Si-I, Mn at a substitutional site, net spin 2 μB at charge +1 and 3 μB at charge 0
functional: DFT-HSE06
remark: may be a broken-symmetry spin state; such barriers missed their lab check, and real ones can be far lower
Marcus barrier for electron capture in charge state +1: 1.38 eV
E$_{b}$ (Marcus), hole capture, q = 0: 0.06 eV

amorphous InGaZnO_x (In/Ga/Zn molar ratio 3/2/1), Ga atom (neighbours O at 1.86, 1.89, 1.91 and 2.04 Å; H at 1.81 Å; nearest metal In at 3.04 Å; 1.81 Å from the defect) at interstitial H (charge -1; as H on metal; nearest metals Ga at 1.8 Å, In at 2.0 Å, Zn at 2.4 Å, In at 2.5 Å and Ga at 2.8 Å)
functional: LAK ΔSCF on r2SCAN geometries
remark: not checked against measurements; a learned potential made the glass; usually not the lowest form at this charge; includes a lasting rearrangement of the glass; without the cell's charged background, about 0.2 eV higher per unit of positive charge
core-electron binding energy shift ΔCEBE of Ga 2p from the Ga mean in the defect-free film: -0.17 eV

trigonal Te (P3121), C on Te's site
functional: DFT-HSE06
remark: a further charge may be stable; this method missed its lab check
highest stable charge q: 0.00 e
lowest stable net charge: -2 e

ruthenium (0001) bearing a complete H adlayer in the fcc positions, surface Ru atom (bonded to 3 H and 9 Ru, and to N of the adsorbate; 0.1 Å above the adsorbate-free surface's top heavy atom) beside intact adsorbed N2H4, coverage 0.99 per nm²
functional: RPBE ΔSCF on r2SCAN+rVV10 geometries
Ru 3d5/2 core-level binding energy relative to E$_{F}$ (calibrated against one experimental peak): 279.98 eV
Ru 3d5/2 CLS relative to the substrate component: -0.02 eV

Gd,F-codoped polar orthorhombic Hf$_{0.5}$Zr$_{0.5}$O$_{2}$ (Pca2₁) with Gd on 3.12% of cation sites and F on 1.56% of anion sites, stress-free, one quasi-random Zr16Hf15GdO63F cell, uniform polarization reversal with oxygen crossing the cation planes, through Pbcm
functional: HSE06 on r2SCAN+rVV10 geometries
remark: not checked against measurements
polarisation switching barrier: 175.7 meV per formula unit

AlH2(dmap) adsorbed on Cu(111), dmap: 1-dimethylamino-2-propoxide
functional: rev-vdW-DF2
remark: some starts fell apart, so it may be short-lived
change in zero-point energy upon adsorption: 0.01 eV
net charge of the adsorbed species by Bader analysis: 0.34 e
adsorption-induced work function change at a coverage of one adsorbate per 0.9 nm²: -1.73 eV
harmonic ν$_{max}$ of the adsorbate: 3045 cm⁻¹

the gas-phase dissociation Ir(hfac)(C2H4) → Ir(C2H4) + hfac, hfac: hexafluoroacetylacetonato
functional: ωB97M-V//ωB97X-D3(BJ)
remark: not checked against measurements
dissociation energy at 0 K: 3.91 eV

the reaction SiCl2I* → SiClI* + Cl* on Si-terminated IrSi(011) (axes b < a < c)
functional: rev-vdW-DF2
remark: this method missed its lab check
activation energy from the adsorbed reactant: 0.06 eV

gaseous NBr, name: nitrogen monobromide
functional: binary-encounter-Bethe (BEB) theory on Hartree-Fock orbitals with an ωB97M-V threshold
remark: not checked against measurements; its ionization threshold is unsure
electron-impact total ionization cross section (TICS) at 100 eV: 5.11 Å²
electron-impact total ionization cross section (TICS) at 200 eV: 4.01 Å²
electron-impact total ionization cross section (TICS) at 500 eV: 2.33 Å²
electron-impact total ionization cross section (TICS) at 1000 eV: 1.40 Å²

wet-chemical oxidation of silicon by an aqueous HCl/H$_{2}$O$_{2}$ mixture as modeled at the Si-Si bond of the Si(OH)$_{3}$-SiH$_{3}$ cluster, 3 further explicit waters, etchant at 1 mol/L, its parts already together, multistep oxidation
functional: PBE0-D3(BJ)/SMD//B3LYP-D4
remark: this method missed its lab check; the change with temperature is unreliable
log10 of the Eyring rate constant per bond (s⁻¹) at 80 °C and 1 M preassociated etchant: 0.2

reduced-density amorphous InGaZnO$_{4}$ (ρ = 5.53 g cm⁻³), Ga atom (neighbours O at 1.86, 1.93, 1.94 and 2.10 Å; H at 1.74 Å; nearest metal Zn at 3.14 Å; 1.74 Å from the defect) at interstitial H (charge -1; as H on metal; nearest metals Ga at 1.7 Å, Zn at 1.8 Å, Zn at 2.1 Å, Zn at 3.3 Å and Ga at 3.7 Å)
functional: HSE06 on r2SCAN geometries
remark: such values missed their lab check; a learned potential made the glass; usually not the lowest form at this charge; includes a lasting rearrangement of the glass
gallium-71 quadrupolar coupling C_Q: -7.9 MHz
electric field gradient asymmetry parameter: 0.49

amorphous InGaZnO_x (In/Ga/Zn molar ratio 1/1/4), Zn atom (neighbours O at 2.02, 2.02, 2.02 and 2.02 Å; nearest metal Zn at 2.83 Å; 4.18 Å from the defect) at interstitial H (charge 0; as H on metal; nearest metals Zn at 1.8 Å, Zn at 1.9 Å, Zn at 2.9 Å, Zn at 2.9 Å and Ga at 3.2 Å)
functional: LAK on r2SCAN geometries
remark: a learned potential made the glass; this form is never the stable one in HSE06
integrated s spin density within the atom's PAW sphere: -0.001 electrons
atomic p spin population (PAW sphere): -0.001 electrons
atomic d spin population ρ$_{d}$ within the PAW radius: 0.003 electrons